{"compound": "Ba2LaSbO6", "space_group": "R-3", "method": "r²SCAN", "optical dielectric constant calculated with r2SCAN": 4.01}
{"compound": "intermetallic Y2Ag3", "space_group": "I4/mmm", "method": "r²SCAN", "root-mean-square band velocity at E_F [10⁵ m/s]": 4.90, "plasma frequency along the a axis [eV]": 4.36, "b-axis plasma frequency [eV]": 4.36, "ω_p,c [eV]": 4.06}
{"compound": "In2SbP", "space_group": "I-42d", "method": "strained cells' stresses (r²SCAN)", "P-wave modulus M as provided to AMSET [GPa]": 92}
{"compound": "scandium vanadium oxide (Sc4V2O9)", "space_group": "P-3c1", "system": "temperature: 300, grain: 50", "method": "Boltzmann equation in PET-OMat, on a structure that the potential relaxed and DFT didn't", "average fractional linewidth Γ/ω at room temperature from the phonon BTE with an ML potential [%]": 1.95, "κ_C/(κ_P + κ_C) at room temperature (phonon BTE, ML potential) [%]": 10.90, "four-phonon scattering fraction for heat-carrying phonons at room temperature (BTE, MLIP) [%]": 4.4, "Λ_50 at room temperature (phonon BTE, MLIP) [nm]": 25.8}
{"compound": "barium indium selenide (Ba2In2Se5)", "space_group": "Pbca", "method": "r²SCAN", "magnetization M [μB per atom]": 0.0}
{"compound": "lanthanum nickel titanium oxide (La2NiTiO6)", "space_group": "P21/c", "method": "Boltzmann equation in r²SCAN+U", "remark": "without scattering by spins", "lattice thermal conductivity anisotropy κ_max/κ_min at room temperature (r2SCAN+U, BTE)": 1.20, "smallest principal value of the r2SCAN+U lattice thermal conductivity tensor at room temperature [W/(m·K)]": 3.75, "Tr(κ_ph)/3 at room temperature from the phonon Boltzmann equation at the r2SCAN+U level [W/(m·K)]": 4.21}
{"compound": "MnFeSiO4", "space_group": "Pnma", "system": "temperature: 300", "method": "r²SCAN+U", "remark": "without scattering by spins", "r2SCAN+U Boltzmann-transport lattice thermal conductivity κ_l along the highest-κ direction at room temperature [W/(m·K)]": 4.43, "directionally averaged isotopically pure lattice thermal conductivity κ_lat at room temperature from the Boltzmann transport equation with r²SCAN+U [W/(m·K)]": 3.63, "BTE-calculated LTC along the a axis at room temperature using r2SCAN+U [W/(m·K)]": 2.22, "lattice contribution to the thermal conductivity along b at room temperature (Peierls–Boltzmann equation, r2SCAN with a Hubbard U correction) [W/(m·K)]": 4.43, "r²SCAN+U Boltzmann transport lattice thermal conductivity κ_lat along [001] at room temperature [W/(m·K)]": 4.17}
{"compound": "intermetallic Ca3Zn3Ga2", "space_group": "Cmcm", "method": "r²SCAN", "magnetization M [μB per atom]": 0.0}